DFT results

monoclinic (P21/c) Hf0.5Zr0.5O2 with Sn on 6.25% of the cation sites (stress-free, one quasi-random Hf15Zr15Sn2O64 cell) was studied in HSE, where its mean static permittivity (at fixed strain) equals 18.2, its lowest principal static permittivity (at fixed strain) equals 15.2, its middle principal static permittivity (at fixed strain) equals 18.7 and its highest principal static permittivity (at fixed strain) equals 20.6.

Within r2SCAN-D4//ωB97X-D3(BJ), the polar dissociation of an isolated CF2CFCF2 molecule to C2F3⁻ and CF2⁺ by electron impact (parent molecule: pentafluoroallyl radical) (remark: not checked against measurements) is found to have a thermochemical threshold energy at 0 K of 12.45 eV.

aqueous [ZrF3(OH)(H2O)4] (dodecahedral, singlet) was studied in B3LYP-D4/C-PCM with no outer waters, where its highest harmonic wavenumber equals 3834 cm-1.

Within binary-encounter-Bethe (BEB) theory on Hartree-Fock orbitals with an ωB97M-V threshold, gaseous Mo(NtBu)2F2 (name: bis(tert-butylimido)difluoromolybdenum) (remark: not checked against measurements; Hartree-Fock's electronic state may differ from DFT's) is found to have a total electron-impact ionization cross section at 10 eV of 0.141 Å², a total electron-impact ionization cross section at 12 eV of 0.554 Å², a total electron-impact ionization cross section at 15 eV of 2.09 Å², a total electron-impact ionization cross section at 20 eV of 7.66 Å², a total electron-impact ionization cross section at 30 eV of 17.2 Å² and a total electron-impact ionization cross section at 50 eV of 25.9 Å².

Within r2SCAN ΔSCF on r2SCAN+rVV10 geometries, a surface In atom (bonded to 3 P, and to F of the adsorbate; 0.3 Å below the adsorbate-free surface's top heavy atom) beside reacted XeF2 (split into Xe (with no bond to the surface), F (on P) and F (on In)) on clean (110) surface of InP (0.68 nm⁻² coverage) (remark: its lab check passed, but had no case like this; other products may be lower) is found to have a core-level In 3d5/2 binding-energy shift (relative to the substrate's own line) of -0.19 eV, an initial-state part of the In 3d5/2 shift (relative to the substrate's own line) of -0.58 eV and a final-state (screening) part of the In 3d5/2 shift (relative to the substrate's own line) of 0.39 eV.

Within PBEsol on r2SCAN+rVV10 geometries, a freestanding (0001)-oriented film of wurtzite GaN (P63mc, 4 cation layers thick) (cell: 2×2, cell area: 35 Å², adsorbates per cell: 3 × (F⁻ on positive face + H⁺ on negative face)) (remark: not checked against measurements) is found to have a surface energy (mean of both faces, relative to the crystal and free HF at 0 K) of 0.17 J/m² and an energy relative to the bulk wurtzite (P63mc) phase and free HF at 0 K of 45.3 meV per cation.

Within ωB97M-V//ωB97X-D3(BJ), the polar dissociation of an isolated SiFCl2I molecule to SiFCl2⁺ and I⁻ by electron impact (remark: not checked against measurements) is found to have a thermochemical threshold energy at 0 K of 8.30 eV.

Nitrogen atoms inserted at random interstitial positions in molybdenum (Im-3m, #229) (6.0 defects per 100 lattice sites, static lattice, directionally averaged) was studied in PBEsol + Kubo-Greenwood (remark: not checked against measurements), where its residual resistivity equals 34.6 μΩ cm and its residual resistivity per defect concentration equals 5.8 μΩ cm per % of sites.

free-standing monolayer h-BN was studied in rev-vdW-DF2 (remark: the conduction band edge is a weakly bound state), where its calculated band gap equals 4.36 eV.

Co5B16 (Pmma, #51) was studied in optB88-vdW//rev-vdW-DF2 (remark: not checked against measurements), where its harmonic enthalpy of formation at 298 K equals -0.143 eV/atom.

interstitial H near the interface of SiO2 on Si0.75Ge0.25(110) strained to Si (0.6 Å into the Si0.75Ge0.25 from interface 2, bonded to 1 O at charge +1, bonded to 1 Si at charge -1) was studied in HSE (remark: one site in one model; shallow levels aren't counted; its depth differs with its charge), where its stable charge with the Fermi level at the VBM of Si0.75Ge0.25 equals 1 e and its stable charge with the Fermi level at the CBM of Si0.75Ge0.25 equals -1 e.

the gas-phase reaction Zr(NMe2)3(OMe) → ZrH(NMe2)3 + HCHO was studied in CCSD(T)//PBE0-D3(BJ) (remark: not checked against measurements), where its reaction enthalpy at 298 K equals 248.3 kJ/mol.

The band of the skeletal bend at CH bonded to two C and Hf (the lower in wavenumber of 2 such; 2 modes per cell) at the reacting site after the step O-H* + Hf(MeCp)2Me(OMe) → O-Hf(MeCp)2(OMe)* + CH4 on low-cristobalite SiO2(101) (single-silanol coverage: 4.9 nm⁻²) (1.6 nm² supercell) was studied in rev-vdW-DF2 (remark: such values missed their lab check in r2SCAN+rVV10; the product may have lower forms), where its harmonic wavenumber (intensity-weighted mean) equals 602 cm-1.

Within HSE06 on r2SCAN geometries, a Zn atom (bonded to 4 O; to 5 O without the defect; 3.64 Å from the defect) at interstitial H (charge -1; as H on metal; nearest metals Zn at 1.6 Å, Zn at 1.7 Å, In at 2.7 Å, In at 3.4 Å and Ga at 3.6 Å) in amorphous In-Ga-Zn oxide (In:Ga:Zn = 5:1:6) (remark: such values missed their lab check; a learned potential made the glass; usually not the lowest form at this charge; includes a lasting rearrangement of the glass) is found to have a quadrupole coupling C_Q of ⁶⁷Zn of -25.7 MHz.

Within r2SCAN+rVV10, a gain peak (mostly the scissor of BH2 bonded to two Ge) in the infrared difference spectrum (after less before, reacting groups only, field normal to the surface, 20 cm-1 line width) of the step BH3(g) → BH2* + H* (at the two atoms of one dimer (bare Ge and bare Ge)) on bare Si(001) slab with the (2×1) reconstruction (2.4 nm² supercell) (remark: the product may have lower forms) is found to have a harmonic wavenumber of 1078 cm-1.

A surface Ru atom (bonded to 9 Ru, and to I of the adsorbate; 1.2 Å below the adsorbate-free surface's top heavy atom) beside intact adsorbed EtI on 0.25 ML O(hcp)/Ru(0001)-(2×2) (0.99 nm⁻² coverage) was studied in RPBE ΔSCF on r2SCAN+rVV10 geometries (remark: its lab check passed, but had no case like this), where its core-level Ru 3d5/2 binding energy (from the Fermi level, calibrated to one measured line) equals 279.62 eV and its core-level Ru 3d5/2 binding-energy shift (relative to the substrate's own line) equals -0.37 eV.